Computed values

Q: What does transition-state theory on rev-vdW-DF2//r2SCAN+rVV10 give for the reaction [C2F3O2]* + Ru(tmm)(CO)3 → [C2F3O2]Ru(tmm)(CO)2* + CO (Ru(tmm)(CO)3 = tricarbonyl(trimethylenemethane)ruthenium) at a full inhibitor layer of CF3COOH (bound by CF3COOH + OH* → C2O2F3* + H2O; 3.4 per nm²), less one molecule per cell, on amorphous SiO2 with 4.1 OH/nm² (1.45 nm² cell, gas at 10 Pa) (remark: not checked against measurements; an unconfirmed saddle; one patch of a glass that a learned potential made; the slab has a lower form; with estimated vibrations)?
A: The Arrhenius activation energy of the reaction from the adsorbed state (250 °C) is 1.79 eV, the log10 of the rate constant of the reaction from the adsorbed state in s⁻¹ (250 °C) is -5.3, the log10 of the reverse rate constant in s⁻¹ (250 °C) is 11.3 and the log10 of the reaction probability per collision (250 °C) is -18.9.